Relaxed structures from a DFT study of SiH3CH3 adsorbed on Ni/Si-terminated NiSi(111) precovered with 2.6 PF3 per nm²

They can include metastable forms and reference structures, such as a clean host or a free molecule. Learned potentials proposed many of the starting structures, and made any amorphous part.

A slab (CF9H6Ni42P3Si49), relaxed in rev-vdW-DF2 with the first 51 atoms held:
110
Lattice="12.2077 0 0 -3.6401 9.4845 0 0 0 27.5" pbc="T T F"
Si 10.925 0.632 6
Si 5.643 3.794 6
Si 0.36 6.955 6
Ni 10.224 2.833 6.214
Ni 4.942 5.995 6.214
Ni -0.341 9.156 6.214
Si 5.426 0.475 6.349
Si 0.144 3.637 6.349
Si 7.069 6.798 6.349
Si 1.746 1.488 6.425
Si 8.671 4.65 6.425
Si 3.389 7.811 6.425
Ni 3.874 2.291 6.56
Ni -1.409 5.453 6.56
Ni 5.516 8.614 6.56
Si 8.455 1.331 6.774
Si 3.172 4.492 6.774
Si -2.11 7.654 6.774
Ni 6.365 2.25 7.511
Ni 1.083 5.412 7.511
Ni 8.008 8.573 7.511
Ni -0.119 1.743 7.78
Ni 6.806 4.905 7.78
Ni 1.523 8.066 7.78
Si 9.998 2.662 8.517
Si 4.716 5.824 8.517
Si -0.567 8.985 8.517
Ni 2.372 1.702 8.731
Ni 9.297 4.863 8.731
Ni 4.015 8.025 8.731
Si 6.102 0.357 8.942
Si 4.499 2.505 8.866
Si 0.82 3.518 8.942
Si -0.783 5.667 8.866
Si 7.745 6.68 8.942
Si 6.142 8.828 8.866
Ni 8.229 1.16 9.077
Ni 2.947 4.321 9.077
Ni -2.336 7.483 9.077
Si 0.603 0.2 9.291
Si 7.528 3.361 9.291
Si 2.246 6.522 9.291
Ni 10.721 1.119 10.028
Ni 5.438 4.28 10.028
Ni 0.156 7.441 10.028
Ni 4.236 0.612 10.296
Ni -1.046 3.773 10.296
Ni 5.879 6.934 10.296
Si 2.147 1.531 11.033
Si 9.072 4.692 11.033
Si 3.789 7.854 11.033
Ni 6.724 0.559 11.205
Ni 8.363 6.881 11.225
Ni 1.422 3.731 11.251
Si 8.866 1.374 11.392
Si 5.172 2.372 11.443
Si 3.577 4.535 11.383
Si -0.126 5.559 11.423
Si -1.7 7.7 11.399
Si 6.807 8.7 11.446
Ni 7.306 3.163 11.564
Ni 2.023 6.324 11.564
Ni -3.257 9.479 11.56
Si -0.322 2.21 11.861
Si 6.607 5.382 11.859
Si 1.324 8.548 11.858
Ni 2.878 0.005 12.581
Ni 9.767 3.156 12.594
Ni 4.516 6.319 12.572
Ni 3.274 2.634 12.784
Ni -2.014 5.819 12.805
Ni 4.906 8.967 12.787
Si 6.547 0.373 13.571
Si 1.299 3.482 13.632
Ni 0.458 5.699 13.642
Si 8.18 6.667 13.607
Ni 5.706 2.56 13.662
Ni 7.359 8.877 13.661
Si 0.93 0.048 13.884
Si 7.829 3.237 13.916
Si 4.169 4.405 13.945
Si 2.583 6.392 13.89
Si 9.431 1.237 13.98
Si -1.079 7.574 13.975
Si -1.111 4.198 14.141
Ni -0.533 1.936 14.221
Ni 6.376 5.114 14.198
Ni 1.143 8.273 14.201
Si 4.11 1.09 14.285
Si 5.75 7.423 14.272
H 10.255 4.529 15.966
P -0.453 1.796 16.311
P 6.26 5.206 16.298
P 1.368 8.419 16.295
H -2.268 6.804 16.679
F 6.002 0.009 16.894
F -0.028 0.43 16.982
F 4.913 5.562 17.049
F 0.527 2.742 17.126
F 6.596 3.891 17.12
Si -1.678 5.512 17.134
F 7.209 6.187 17.112
F 1.94 7.168 17.082
F 10.461 2.042 17.2
H -0.194 5.61 17.181
F 0.138 8.705 17.255
H 8.755 4.565 18.608
C 9.807 4.852 18.725
H 10.374 3.98 19.074
H 9.867 5.637 19.495

A slab (CF9H6Ni42P3Si49), relaxed in rev-vdW-DF2 with the first 51 atoms held:
110
Lattice="12.2077 0 0 -3.6401 9.4845 0 0 0 27.5" pbc="T T F"
Si 10.925 0.632 6
Si 5.643 3.794 6
Si 0.36 6.955 6
Ni 10.224 2.833 6.214
Ni 4.942 5.995 6.214
Ni -0.341 9.156 6.214
Si 5.426 0.475 6.349
Si 0.144 3.637 6.349
Si 7.069 6.798 6.349
Si 1.746 1.488 6.425
Si 8.671 4.65 6.425
Si 3.389 7.811 6.425
Ni 3.874 2.291 6.56
Ni -1.409 5.453 6.56
Ni 5.516 8.614 6.56
Si 8.455 1.331 6.774
Si 3.172 4.492 6.774
Si -2.11 7.654 6.774
Ni 6.365 2.25 7.511
Ni 1.083 5.412 7.511
Ni 8.008 8.573 7.511
Ni -0.119 1.743 7.78
Ni 6.806 4.905 7.78
Ni 1.523 8.066 7.78
Si 9.998 2.662 8.517
Si 4.716 5.824 8.517
Si -0.567 8.985 8.517
Ni 2.372 1.702 8.731
Ni 9.297 4.863 8.731
Ni 4.015 8.025 8.731
Si 6.102 0.357 8.942
Si 4.499 2.505 8.866
Si 0.82 3.518 8.942
Si -0.783 5.667 8.866
Si 7.745 6.68 8.942
Si 6.142 8.828 8.866
Ni 8.229 1.16 9.077
Ni 2.947 4.321 9.077
Ni -2.336 7.483 9.077
Si 0.603 0.2 9.291
Si 7.528 3.361 9.291
Si 2.246 6.522 9.291
Ni 10.721 1.119 10.028
Ni 5.438 4.28 10.028
Ni 0.156 7.441 10.028
Ni 4.236 0.612 10.296
Ni -1.046 3.773 10.296
Ni 5.879 6.934 10.296
Si 2.147 1.531 11.033
Si 9.072 4.692 11.033
Si 3.789 7.854 11.033
Ni 6.712 0.566 11.233
Ni 1.437 3.721 11.225
Ni 8.366 6.881 11.207
Si 8.862 1.373 11.384
Si 5.161 2.391 11.43
Si 3.582 4.536 11.398
Si -0.12 5.539 11.444
Si -1.699 7.697 11.396
Si 6.813 8.696 11.443
Ni 0.38 0 11.56
Ni 7.308 3.162 11.565
Ni 2.025 6.322 11.563
Si -0.319 2.22 11.857
Si 6.606 5.384 11.859
Si 1.321 8.539 11.863
Ni 9.796 3.158 12.572
Ni 4.518 6.325 12.58
Ni -0.794 9.481 12.587
Ni 3.269 2.652 12.805
Ni -2.02 5.812 12.791
Ni 4.917 8.958 12.784
Si 6.586 0.337 13.612
Si 1.257 3.505 13.605
Si 8.189 6.694 13.575
Ni 5.735 2.547 13.65
Ni 0.431 5.712 13.655
Ni 7.351 8.885 13.664
Si 0.907 0.077 13.906
Si 7.864 3.235 13.897
Si 2.57 6.361 13.887
Si 9.449 1.246 13.951
Si 4.193 4.41 13.981
Si -1.124 7.566 13.995
Si 4.179 1.031 14.146
Ni -0.546 1.954 14.195
Ni 6.413 5.113 14.202
Ni 1.119 8.256 14.224
Si -1.177 4.259 14.262
Si 5.761 7.411 14.273
H 2.865 1.484 16.154
P -0.621 2.066 16.297
P 6.614 5.234 16.3
P 1.308 8.122 16.312
H 3.248 3.763 16.82
F 7.704 6.21 16.902
F 1.52 6.7 16.966
F 2.507 8.869 17.024
F -0.221 0.78 17.131
F 10.238 2.383 17.063
F 0.3 3.1 17.073
F 7.044 3.935 17.093
H 4.966 2.083 17.164
Si 3.499 2.348 17.232
F 5.41 5.65 17.242
F 0.153 8.602 17.292
C 2.821 1.948 18.93
H 1.744 2.148 18.992
H 2.998 0.893 19.178
H 3.333 2.569 19.681

A slab (CF9H6Ni42P3Si49), relaxed in rev-vdW-DF2 with the first 51 atoms held:
110
Lattice="12.2077 0 0 -3.6401 9.4845 0 0 0 27.5" pbc="T T F"
Si 10.925 0.632 6
Si 5.643 3.794 6
Si 0.36 6.955 6
Ni 10.224 2.833 6.214
Ni 4.942 5.995 6.214
Ni -0.341 9.156 6.214
Si 5.426 0.475 6.349
Si 0.144 3.637 6.349
Si 7.069 6.798 6.349
Si 1.746 1.488 6.425
Si 8.671 4.65 6.425
Si 3.389 7.811 6.425
Ni 3.874 2.291 6.56
Ni -1.409 5.453 6.56
Ni 5.516 8.614 6.56
Si 8.455 1.331 6.774
Si 3.172 4.492 6.774
Si -2.11 7.654 6.774
Ni 6.365 2.25 7.511
Ni 1.083 5.412 7.511
Ni 8.008 8.573 7.511
Ni -0.119 1.743 7.78
Ni 6.806 4.905 7.78
Ni 1.523 8.066 7.78
Si 9.998 2.662 8.517
Si 4.716 5.824 8.517
Si -0.567 8.985 8.517
Ni 2.372 1.702 8.731
Ni 9.297 4.863 8.731
Ni 4.015 8.025 8.731
Si 6.102 0.357 8.942
Si 4.499 2.505 8.866
Si 0.82 3.518 8.942
Si -0.783 5.667 8.866
Si 7.745 6.68 8.942
Si 6.142 8.828 8.866
Ni 8.229 1.16 9.077
Ni 2.947 4.321 9.077
Ni -2.336 7.483 9.077
Si 0.603 0.2 9.291
Si 7.528 3.361 9.291
Si 2.246 6.522 9.291
Ni 10.721 1.119 10.028
Ni 5.438 4.28 10.028
Ni 0.156 7.441 10.028
Ni 4.236 0.612 10.296
Ni -1.046 3.773 10.296
Ni 5.879 6.934 10.296
Si 2.147 1.531 11.033
Si 9.072 4.692 11.033
Si 3.789 7.854 11.033
Ni 1.446 3.725 11.214
Ni 8.373 6.89 11.196
Ni 6.692 0.57 11.283
Si 8.858 1.356 11.393
Si 5.157 2.405 11.382
Si 3.581 4.557 11.403
Si -0.098 5.537 11.445
Si -1.695 7.699 11.391
Si 6.819 8.701 11.44
Ni 0.387 0.015 11.567
Ni 7.31 3.166 11.557
Ni 2.03 6.332 11.569
Si -0.296 2.232 11.864
Si 6.631 5.402 11.868
Si 1.301 8.537 11.859
Ni 9.82 3.148 12.555
Ni 4.481 6.302 12.637
Ni -0.796 9.479 12.59
Ni 3.287 2.676 12.775
Ni -1.998 5.788 12.777
Ni 4.922 8.933 12.804
Si 6.559 0.28 13.647
Ni 5.788 2.49 13.582
Si 1.29 3.533 13.591
Si 8.245 6.711 13.564
Ni 0.469 5.767 13.657
Ni 7.368 8.882 13.659
Si 0.922 0.101 13.913
Si 7.898 3.141 13.861
Si 2.574 6.717 13.897
Si 9.486 1.226 13.955
Si 4.376 4.312 13.955
Si -1.178 7.562 13.983
Si 4.104 1.132 14.168
Ni -0.522 1.959 14.21
Si -1.103 4.239 14.201
Ni 6.554 5.084 14.218
Si 5.827 7.357 14.236
Ni 1.011 8.361 14.241
H 3.621 1.365 15.735
H 1.231 7.853 15.698
P 3.074 5.194 15.756
P -0.546 1.94 16.315
P 7.032 5.029 16.281
Si 0.565 9.32 16.281
F 3.198 3.818 16.631
F 1.719 5.562 16.569
F 8.543 4.725 16.655
F 4.074 6.05 16.672
H 6.402 0.831 16.857
F 11.871 0.552 17.044
H -0.712 8.96 16.96
F 10.379 2.397 17.122
F 0.524 2.769 17.124
F 6.365 3.944 17.218
F 6.868 6.285 17.224
C 5.535 0.465 17.427
H 5.16 1.282 18.059
H 2.23 9.123 18.073

A slab (CF9H6Ni42P3Si49), relaxed in rev-vdW-DF2 with the first 51 atoms held:
110
Lattice="12.2077 0 0 -3.6401 9.4845 0 0 0 27.5" pbc="T T F"
Si 10.925 0.632 6
Si 5.643 3.794 6
Si 0.36 6.955 6
Ni 10.224 2.833 6.214
Ni 4.942 5.995 6.214
Ni -0.341 9.156 6.214
Si 5.426 0.475 6.349
Si 0.144 3.637 6.349
Si 7.069 6.798 6.349
Si 1.746 1.488 6.425
Si 8.671 4.65 6.425
Si 3.389 7.811 6.425
Ni 3.874 2.291 6.56
Ni -1.409 5.453 6.56
Ni 5.516 8.614 6.56
Si 8.455 1.331 6.774
Si 3.172 4.492 6.774
Si -2.11 7.654 6.774
Ni 6.365 2.25 7.511
Ni 1.083 5.412 7.511
Ni 8.008 8.573 7.511
Ni -0.119 1.743 7.78
Ni 6.806 4.905 7.78
Ni 1.523 8.066 7.78
Si 9.998 2.662 8.517
Si 4.716 5.824 8.517
Si -0.567 8.985 8.517
Ni 2.372 1.702 8.731
Ni 9.297 4.863 8.731
Ni 4.015 8.025 8.731
Si 6.102 0.357 8.942
Si 4.499 2.505 8.866
Si 0.82 3.518 8.942
Si -0.783 5.667 8.866
Si 7.745 6.68 8.942
Si 6.142 8.828 8.866
Ni 8.229 1.16 9.077
Ni 2.947 4.321 9.077
Ni -2.336 7.483 9.077
Si 0.603 0.2 9.291
Si 7.528 3.361 9.291
Si 2.246 6.522 9.291
Ni 10.721 1.119 10.028
Ni 5.438 4.28 10.028
Ni 0.156 7.441 10.028
Ni 4.236 0.612 10.296
Ni -1.046 3.773 10.296
Ni 5.879 6.934 10.296
Si 2.147 1.531 11.033
Si 9.072 4.692 11.033
Si 3.789 7.854 11.033
Ni 6.723 0.558 11.207
Ni 1.43 3.727 11.233
Ni 8.362 6.883 11.225
Si 8.866 1.374 11.396
Si 5.171 2.373 11.443
Si 3.579 4.535 11.384
Si -0.122 5.553 11.43
Si -1.701 7.697 11.398
Si 6.805 8.701 11.444
Ni 7.305 3.161 11.56
Ni 2.025 6.324 11.565
Ni -3.258 9.483 11.563
Si -0.321 2.216 11.863
Si 6.606 5.382 11.857
Si 1.324 8.546 11.859
Ni 2.876 0.002 12.58
Ni 9.771 3.158 12.587
Ni 4.513 6.319 12.572
Ni 3.274 2.635 12.784
Ni -2.013 5.814 12.805
Ni 4.905 8.974 12.791
Si 6.546 0.371 13.575
Si 1.303 3.499 13.612
Si 8.182 6.667 13.605
Ni 5.708 2.562 13.664
Ni 0.452 5.709 13.65
Ni 7.356 8.873 13.656
Si 0.928 0.037 13.887
Si 7.832 3.239 13.906
Si 2.581 6.396 13.897
Si 9.441 1.243 13.995
Si 4.166 4.407 13.951
Si -1.09 7.571 13.981
Si -1.103 4.192 14.146
Ni -0.523 1.933 14.224
Ni 6.379 5.116 14.195
Ni 1.13 8.274 14.202
Si 4.118 1.088 14.273
Si 5.748 7.421 14.262
H 9.789 4.643 16.154
P -0.333 1.799 16.312
P 6.303 5.227 16.297
P 1.33 8.396 16.3
H -2.038 6.921 16.82
F 2.419 9.371 16.904
F -0.119 0.377 16.965
F 0.866 2.547 17.023
F 6.702 3.941 17.131
F 4.954 5.545 17.062
F 7.224 6.261 17.074
F 1.759 7.096 17.094
H -0.318 5.243 17.165
Si -1.786 5.507 17.232
F 0.126 8.811 17.241
F 10.72 2.277 17.292
C 9.744 5.106 18.93
H 8.667 5.306 18.992
H 9.921 4.051 19.178
H -1.953 5.727 19.681

A slab (CF9H6Ni42P3Si49), relaxed in rev-vdW-DF2 with the first 51 atoms held:
110
Lattice="12.2077 0 0 -3.6401 9.4845 0 0 0 27.5" pbc="T T F"
Si 10.925 0.632 6
Si 5.643 3.794 6
Si 0.36 6.955 6
Ni 10.224 2.833 6.214
Ni 4.942 5.995 6.214
Ni -0.341 9.156 6.214
Si 5.426 0.475 6.349
Si 0.144 3.637 6.349
Si 7.069 6.798 6.349
Si 1.746 1.488 6.425
Si 8.671 4.65 6.425
Si 3.389 7.811 6.425
Ni 3.874 2.291 6.56
Ni -1.409 5.453 6.56
Ni 5.516 8.614 6.56
Si 8.455 1.331 6.774
Si 3.172 4.492 6.774
Si -2.11 7.654 6.774
Ni 6.365 2.25 7.511
Ni 1.083 5.412 7.511
Ni 8.008 8.573 7.511
Ni -0.119 1.743 7.78
Ni 6.806 4.905 7.78
Ni 1.523 8.066 7.78
Si 9.998 2.662 8.517
Si 4.716 5.824 8.517
Si -0.567 8.985 8.517
Ni 2.372 1.702 8.731
Ni 9.297 4.863 8.731
Ni 4.015 8.025 8.731
Si 6.102 0.357 8.942
Si 4.499 2.505 8.866
Si 0.82 3.518 8.942
Si -0.783 5.667 8.866
Si 7.745 6.68 8.942
Si 6.142 8.828 8.866
Ni 8.229 1.16 9.077
Ni 2.947 4.321 9.077
Ni -2.336 7.483 9.077
Si 0.603 0.2 9.291
Si 7.528 3.361 9.291
Si 2.246 6.522 9.291
Ni 10.721 1.119 10.028
Ni 5.438 4.28 10.028
Ni 0.156 7.441 10.028
Ni 4.236 0.612 10.296
Ni -1.046 3.773 10.296
Ni 5.879 6.934 10.296
Si 2.147 1.531 11.033
Si 9.072 4.692 11.033
Si 3.789 7.854 11.033
Ni 1.45 3.727 11.22
Ni 8.352 6.889 11.215
Ni 6.701 0.563 11.274
Si 8.864 1.363 11.41
Si 5.153 2.404 11.398
Si 3.592 4.565 11.401
Si -1.711 7.681 11.383
Si 6.798 8.703 11.447
Ni 7.303 3.153 11.548
Si -0.099 5.538 11.458
Ni 0.367 0.004 11.564
Ni 2.028 6.333 11.562
Si -0.302 2.228 11.862
Si 6.616 5.384 11.866
Si 1.308 8.532 11.865
Ni 9.818 3.154 12.574
Ni 4.501 6.339 12.578
Ni -0.811 9.461 12.566
Ni 3.276 2.691 12.78
Ni -1.997 5.782 12.793
Ni 4.907 8.947 12.819
Si 6.553 0.327 13.648
Ni 5.735 2.534 13.617
Si 1.319 3.57 13.599
Si 8.21 6.694 13.578
Ni 0.501 5.775 13.698
Ni 7.331 8.835 13.677
Si 7.867 3.098 13.839
Si 0.895 0.054 13.887
Si 9.501 1.22 13.985
Si 4.257 4.419 13.991
Si 2.651 6.481 13.992
Si -1.156 7.548 13.966
Si 4.1 1.088 14.109
Ni -0.5 1.956 14.214
Si -1.067 4.234 14.196
Ni 6.523 5.067 14.213
Ni 1.051 8.325 14.233
Si 5.696 7.333 14.302
H 3.512 1.298 15.651
H 1.148 7.886 15.73
P 3.965 7.117 16.075
P 7.267 5.028 16.21
P -0.348 1.922 16.314
Si 0.454 9.313 16.274
F 8.748 4.481 16.412
F 4.173 8.589 16.68
H -0.857 8.896 16.849
F -0.199 0.522 17.035
H 6.107 1.073 17.037
F 0.89 2.643 16.994
F 2.632 6.872 17.007
F 4.811 6.221 17.099
F 7.483 6.349 17.053
F 10.732 2.51 17.253
F 6.593 4.118 17.314
C 5.247 0.592 17.523
H 4.704 1.348 18.108
H 1.985 9.3 18.203

A slab (CF9H6Ni42P3Si49), relaxed in rev-vdW-DF2 with the first 51 atoms held:
110
Lattice="12.2077 0 0 -3.6401 9.4845 0 0 0 27.5" pbc="T T F"
Si 10.925 0.632 6
Si 5.643 3.794 6
Si 0.36 6.955 6
Ni 10.224 2.833 6.214
Ni 4.942 5.995 6.214
Ni -0.341 9.156 6.214
Si 5.426 0.475 6.349
Si 0.144 3.637 6.349
Si 7.069 6.798 6.349
Si 1.746 1.488 6.425
Si 8.671 4.65 6.425
Si 3.389 7.811 6.425
Ni 3.874 2.291 6.56
Ni -1.409 5.453 6.56
Ni 5.516 8.614 6.56
Si 8.455 1.331 6.774
Si 3.172 4.492 6.774
Si -2.11 7.654 6.774
Ni 6.365 2.25 7.511
Ni 1.083 5.412 7.511
Ni 8.008 8.573 7.511
Ni -0.119 1.743 7.78
Ni 6.806 4.905 7.78
Ni 1.523 8.066 7.78
Si 9.998 2.662 8.517
Si 4.716 5.824 8.517
Si -0.567 8.985 8.517
Ni 2.372 1.702 8.731
Ni 9.297 4.863 8.731
Ni 4.015 8.025 8.731
Si 6.102 0.357 8.942
Si 4.499 2.505 8.866
Si 0.82 3.518 8.942
Si -0.783 5.667 8.866
Si 7.745 6.68 8.942
Si 6.142 8.828 8.866
Ni 8.229 1.16 9.077
Ni 2.947 4.321 9.077
Ni -2.336 7.483 9.077
Si 0.603 0.2 9.291
Si 7.528 3.361 9.291
Si 2.246 6.522 9.291
Ni 10.721 1.119 10.028
Ni 5.438 4.28 10.028
Ni 0.156 7.441 10.028
Ni 4.236 0.612 10.296
Ni -1.046 3.773 10.296
Ni 5.879 6.934 10.296
Si 2.147 1.531 11.033
Si 9.072 4.692 11.033
Si 3.789 7.854 11.033
Ni 6.723 0.563 11.211
Ni 1.437 3.721 11.214
Ni 8.362 6.883 11.224
Si 8.867 1.374 11.392
Si 5.162 2.381 11.434
Si 3.58 4.534 11.393
Si -1.701 7.695 11.395
Si 6.809 8.702 11.44
Si -0.122 5.537 11.45
Ni 0.382 0.001 11.561
Ni 7.309 3.162 11.565
Ni 2.021 6.323 11.563
Si -0.321 2.221 11.855
Si 6.606 5.382 11.86
Si 1.325 8.544 11.858
Ni 9.795 3.161 12.581
Ni 4.504 6.318 12.576
Ni -0.774 9.483 12.57
Ni 3.261 2.65 12.802
Ni -2.018 5.815 12.804
Ni 4.915 8.965 12.797
Si 6.565 0.361 13.578
Ni 5.725 2.554 13.639
Si 1.252 3.523 13.589
Si 8.201 6.672 13.611
Ni 0.423 5.724 13.665
Ni 7.365 8.88 13.656
Si 0.924 0.071 13.894
Si 7.858 3.223 13.901
Si 2.555 6.374 13.895
Si 9.457 1.248 13.972
Si 4.159 4.413 13.977
Si -1.108 7.583 13.998
Si 4.151 1.066 14.202
Ni -0.532 1.954 14.192
Ni 6.385 5.101 14.203
Si 5.798 7.383 14.217
Ni 1.125 8.277 14.209
Si -1.172 4.256 14.274
P -0.492 2.024 16.3
P 6.458 4.933 16.301
P 1.428 8.292 16.292
H -2.075 7.378 16.677
F 2.861 8.704 16.819
F 0.572 2.941 17.026
F 6.015 3.567 16.958
F 7.868 5.051 17.008
F -0.186 0.684 17.081
F 10.445 2.454 17.14
F 1.28 6.939 17.094
F 5.653 5.898 17.261
F 0.585 9.207 17.267
Si -2.307 7.308 18.163
H 10.121 4.838 18.398
H 8.432 7.412 18.402
H -0.521 5.646 18.649
H -1.648 8.496 18.779
C -1.6 5.712 18.85
H -1.746 5.659 19.939
